Sc2Fe3Co (#166), double counting: fixed, kelvin: 600 | PBEsol+DMFT at 600 K with a fixed double counting | DMFT magnetic-ion character of the band-edge states (lesser of the two edge values, 0 if there is no gap or a broad band defines it) 0.00 %
Fe3CrO6 (#206), double counting: following, kelvin: 600 | PBEsol+DMFT at 600 K | DMFT magnetic-ion character of the band-edge states (lesser of the two edge values, 0 if there is no gap or a broad band defines it) 14 %